Computed values

compound, system, functional, contribution of strontium 5s atomic orbitals to the molecular orbital holding the excess electron in the relaxed anion [%], portion of the geometry-optimised anion's extra-electron orbital falling outside the shells occupied in the free atoms [%], "r_rms (added-electron orbital, anion at its optimized geometry) [angstrom]"
gaseous SrCl2, name: strontium dichloride, ωB97M-V//ωB97X-D3(BJ), 68, 27, 2.9